Crystal	Symmetry	Case	Method	Remark	Shortest distance from Mo to the nearest Mo [Å]	Shortest distance from Mo to the nearest Ni [Å]	Shortest distance from Mo to the nearest Si [Å]	Shortest distance from Ni to the nearest Ni [Å]	Shortest distance from Ni to the nearest Si [Å]	Shortest distance from Si to the nearest Si [Å]
nickel silicide NiSi	Pnma	Mo randomly substituted for Ni, c = 6.2/100 per lattice site, or 12% relative to Ni sites only	DFT (PBEsol)	a cell changed shape, which a film might not allow	2.51	2.61	2.35	2.50	2.20	2.41